DFT (r2SCAN) gives Co3PtCu (R3m) a net magnetic moment of 1.15 μB per atom.